Calculated properties

## 4H-silicon carbide, Ti–Cl complex (TiSi–ClC), 4H polytype, charge +2, spin 1/2, on the quasi-cubic site of C and the quasi-cubic site of Si, about Cs symmetry, nucleus: Si with 4 C at 1.85 to 1.94 Å, 2.67 Å from the atom with the most spin, mean of 2 alike
DD-PBE0 on HSE06 geometries results
remark: the isotropic part lacks core polarization
isotropic part of the ²⁹Si hyperfine tensor: -21.3 MHz
²⁹Si anisotropic hyperfine parameter b (with A∥ = a + 2b): -0.89 MHz

## free-standing HfO2 slab (parent phase: polar orthorhombic Pca21, orientation: (111), cation layers: 6), polar axis c, with 1 × (OH⁻ added on the positive face and H⁺ added on the negative face), doped with 1 Ti for Hf per 45 Å² cell, dopants in the outermost cation layer at the polarization's positive face
r2SCAN+rVV10 results
remark: not checked against measurements; sensitive to the arrangement of H; the k-mesh can miss a band edge
ionization potential of the positively poled surface: 6.59 eV
ionization energy of the negative polar surface: 6.01 eV
electron affinity (positive polarization face): 3.38 eV
χ (P⁻ surface): 2.80 eV
calculated energy band gap (counting any surface states): 3.21 eV

## interstitial O in amorphous In-Ga-Zn oxide (In:Ga:Zn = 1:1:2), at a site where it rests at charge 0 as a peroxide ion, with O bonded to Ga at 1.89 Å, Ga at 1.97 Å, and O bonded to Zn at 2.10 Å, In at 2.14 Å
HSE06 results
remark: a learned potential made the glass; not checked against measurements, and a related check on crystals missed; one site in one model; includes a lasting rearrangement of the glass
trap level Et − Ev (0/2−): 1.32 eV

## reactant complex of the gas-phase abstraction Ir(acac)(CO)2 + F → Ir(CH3C(O)CHC(CH2)O)(CO)2 + HF, doublet; acac: acetylacetonate
PW6B95-D3(BJ)//ωB97X-D3(BJ) results
remark: not checked against measurements
enthalpy relative to the separated reactants at 298 K: -200.6 kJ mol⁻¹

## reaction Ru(CH2CHCHCH2)(PhEt)* → Ru(CH2CHCHCH)(PhEt)* + H* on Ru(10-15) precovered with 5.9 CO per nm², 1.69 nm² cell, PhEt: ethylbenzene
RPBE//rev-vdW-DF2 results
remark: an adsorbed state may be short-lived
transition-state energy relative to the adsorbed reactant: 0.67 eV

## amorphous In-Ga-Zn oxide (In:Ga:Zn = 1:4:1), O atom (bonded to 2 Ga and 1 Zn at 1.82 to 1.98 Å) (the lower in coupling of 2 such), defect-free, quenched sample 3
HSE06 on r2SCAN geometries results
remark: such values missed their lab check; a learned potential made the glass
¹⁷O C_Q: 5.55 MHz

## Mo(PhEt)2 adsorbed on Mo(110) precovered with 4.6 NH per nm², 1.75 nm² cell, PhEt: ethylbenzene
optB88-vdW//rev-vdW-DF2 results
remark: the same calculation in rev-vdW-DF2 missed its lab check on clean surfaces
E_ads (negative if bound): -1.34 eV
change in adsorbate binding energy from the clean surface (positive = weakened, negative = strengthened): 0.77 eV

## H2PO4⁻-mediated Si–N bond breaking in the Si(OH)F2-NHSiH3 cluster model of silicon nitride in water, microsolvated by 3 extra waters, 1 mol/L etchant, associative route
ωB97M-V/SMD//B3LYP-D4 results
remark: this method missed its lab check
electronic energy of the post-reaction complex with respect to the separated reactants: -98.2 kJ mol⁻¹

## initially bare monoclinic HfO2(-111), after adding 10.7 HF per nm², one impact of a neutral 25 eV Ar atom, target at 0 K, bombarded at normal incidence, line of incidence 1.26 Å from H (0.3 Å below the surface) and 1.79 Å from F (0.2 Å below), depth zero at the highest host atom, negative on the vacuum side
r2SCAN molecular dynamics results
remark: one trajectory, not a mean
r(projectile–nearest atom) at t = 1.2 fs: 3.11 angstrom
r(projectile–nearest atom) at t = 7.1 fs: 2.53 angstrom
r(projectile–nearest atom) at t = 13 fs: 1.99 angstrom
r(projectile–nearest atom) at t = 19.1 fs: 1.60 angstrom
r(projectile–nearest atom) at t = 25.6 fs: 1.71 angstrom
r(projectile–nearest atom) at t = 32.8 fs: 1.75 angstrom

## InGaZnO4 (R3m) with Zr on 4% of the In sites (4.9×10²⁰ cm⁻³), crystal with Ga and Zn in separate layers, periodic array of neutral dopants, at the undoped r2SCAN lattice, no spin-orbit coupling
TASK on r2SCAN geometries results
remark: the same calculation in HSE06 missed its lab check
rigid-band blue shift of the absorption edge of the undoped host at the same electron density: 0.721 eV
m*_opt (undoped host, rigid bands, same electron concentration): 0.369 m0
unscreened intraband plasma energy ħω_p of the dopant-free host with the Fermi level rigidly shifted to the same electron density: 1.35 eV

## amorphous InGaZnO_x (In/Ga/Zn molar ratio 5/1/3), In atom (bonded to 5 O and 1 H; to 6 O without the defect; 2.03 Å from the defect) at an O vacancy holding one H (charge +1; as H on metal; the missing O was bonded to 2 In and 2 Zn; nearest metals Zn at 1.8 Å, In at 2.2 Å, In at 2.2 Å, Zn at 2.9 Å and Zn at 3.5 Å)
r2SCAN results
remark: not checked against measurements; a learned potential made the glass; without the cell's charged background, about 0.2 eV higher per unit of positive charge; with the core hole its sign may differ
In 1s binding energy shift without final-state effects, relative to the In average in the defect-free film: 0.50 eV
initial-state chemical shift of the In 1s XPS binding energy from the same atom's defect-free value: 0.26 eV

## free-standing ZrO2 slab (parent phase: polar orthorhombic Pca21, orientation: (101), cation layers: 8), polar axis along c, relaxed in-plane cell, unrelaxed (as-cut) areas, positive face with 1 added OH⁻ and negative face with 1 added H⁺ per 37 Å² cell
one-shot HSE06 on r2SCAN+rVV10 orbitals and geometries results
remark: not checked against measurements; rough, as the bare film leaves this phase
H2O uptake energy of the bare film, normalised to the number of charge pairs placed on its faces (negative if favourable): -2.088 eV